First-principles data

Crystal  System  Method  Remark  Result
Se0.54Sb0.27Ge0.19 glass  -  r2SCAN+rVV10  a learned potential made the glass; its conductivities tend to be high  Cahill-Pohl minimum thermal conductivity at 300 K 0.29 W/(m K); Cahill-Pohl minimum thermal conductivity at high temperature 0.29 W/(m K); longitudinal speed of sound 2.38 km/s; transverse speed of sound 1.31 km/s
Te0.71In0.12S0.11Se0.06 glass  -  r2SCAN+rVV10  a learned potential made the glass; the alloy has partly unmixed  density 5.56 g/cm³
SiH glass (atomic ratio Si:H = 73:27, 1.958 g/cm3)  -  r2SCAN+rVV10  a learned potential made the glass  pressure 1.1 GPa
lanthanum-oxygen glass (40 at.% La and 60 at.% O)  Lu dopant on a La site, site-averaged  hybrid DFT (HSE06)  this method failed its lab check; a learned potential made the glass; the carrier often lies away from the defect  transition level above valence band (0/-1) 4.20 eV; transition level below conduction band (0/-1) 0.54 eV
amorphous In59Hf24Si17 oxide  -  r2SCAN+rVV10  a learned potential made the glass  density 6.68 g/cm³
Se0.62Si0.38 glass  -  r2SCAN+rVV10  a learned potential made the glass  density 3.20 g/cm³
amorphous Zr67B22Nb11  -  DFT (r2SCAN)  a learned potential made the glass  harmonic heat capacity (100 K) 0.195 J/(g K); harmonic heat capacity (150 K) 0.244 J/(g K); harmonic heat capacity (200 K) 0.273 J/(g K); harmonic heat capacity (250 K) 0.291 J/(g K); harmonic heat capacity (300 K) 0.302 J/(g K); harmonic heat capacity (400 K) 0.316 J/(g K)
amorphous Hf42Ti31Ta27 oxide  -  r2SCAN with HSE06's shift  a learned potential made the glass  calculated Tauc gap 4.303 eV; refractive index at 633 nm 2.197
amorphous Hf46Ti37Zr17 oxide  -  r2SCAN+rVV10  a learned potential made the glass  density 6.864 g/cm³; Young's modulus 136.445 GPa; mean coordination of the cations 6.220; mean bond length 2.063 Å; formation energy -3.547 eV/atom
La0.53Si0.3Ta0.17O1.82 glass  -  r2SCAN+rVV10  a learned potential made the glass; this method failed its lab check; its conductivities tend to be low  Allen-Feldman thermal conductivity (600 K) 0.699 W/(m K)